1. Ta6Rb8O19 (I4/m, No. 87): DFT-r2SCAN net spin moment 0.00 Bohr magnetons per atom
2. Li2CaAs (R3m): DFT-r2SCAN net spin moment 0.00 Bohr magnetons per atom
3. Bi2BeCs4 (R-3m, No. 166): r2SCAN+rVV10 net spin moment 0.00 Bohr magnetons per atom
4. CuNi3Fe4 (I4/mmm, No. 139): DFT-r2SCAN net spin moment 1.69 Bohr magnetons per atom
5. Ag2AuIrS4 (Pbam): DFT-HSE06 net spin moment 0.00 Bohr magnetons per atom
6. HgGe6SiSb2 (I-4m2, No. 119): DFT-r2SCAN net spin moment 0.00 Bohr magnetons per atom
7. LuSnSe (P4/nmm): rev-vdW-DF2 net spin moment 0.00 Bohr magnetons per atom
8. VHf3 (Cmcm, No. 63): DFT-r2SCAN net spin moment 0.00 Bohr magnetons per atom
9. Cu2MgDy2 (P4/mbm, No. 127): DFT-r2SCAN (remark: 4f moments left out) net spin moment 0.00 Bohr magnetons per atom
10. IrZr2 (I4/mcm, No. 140): DFT-r2SCAN net spin moment 0.00 Bohr magnetons per atom
11. RuY3Se2 (Immm, No. 71): DFT-r2SCAN net spin moment 0.00 Bohr magnetons per atom
12. Zn3SiAs4 (I-42m, No. 121): r2SCAN+rVV10 net spin moment 0.00 Bohr magnetons per atom
13. AlInS3 (P61, No. 169): DFT-r2SCAN net spin moment 0.00 Bohr magnetons per atom
14. Ca2Y3N4 (R-3m): DFT-r2SCAN net spin moment 0.00 Bohr magnetons per atom
15. SnIF (P4/nmm, No. 129): MS2 net spin moment 0.00 Bohr magnetons per atom
16. Ga2Zn7Cu9 (P-31m, No. 162): DFT-r2SCAN net spin moment 0.00 Bohr magnetons per atom
17. ZnGeN2 (P-4m2, No. 115): HSEsol net spin moment 0.00 Bohr magnetons per atom
18. Ni2Ge3O8 (C2/m, No. 12): r2SCAN+U net spin moment 0.00 Bohr magnetons per atom
19. β-BiKP2Se6: DFT-r2SCAN net spin moment 0.00 Bohr magnetons per atom
20. Ta8CN7 (Fm-3m): DFT-r2SCAN net spin moment 0.00 Bohr magnetons per atom
21. Y2Sc3Se5 (R-3m): DFT-r2SCAN net spin moment 0.00 Bohr magnetons per atom
22. ZnMg2F6 (Pnnm, No. 58): DFT-r2SCAN net spin moment 0.00 Bohr magnetons per atom
23. Co2Cr3SiN (Fd-3m, No. 227): DFT-PBEsol (remark: the magnetic order is undecided) net spin moment 0.00 Bohr magnetons per atom
24. Ba3GaS4Cl (Pnma): DFT-r2SCAN net spin moment 0.00 Bohr magnetons per atom